First-principles data

HSE06 predicts that Mg4Cu3Ga in P4/mmm has a density of states within about 0.2 eV of the Fermi level of 0.281 states/eV per atom.

PBEsol predicts that PdP2 in C2/c, No. 15 (-1.6% [001] uniaxial strain) has a volume of 16.3 Å³/atom.

LDA predicts that AgHg2GaS4 in I-42m, No. 121 has a bulk modulus of 71 GPa.

SCAN+rVV10 gives Ta2Pt3 in I4/mmm, No. 139 a formation energy of -0.78 eV/atom.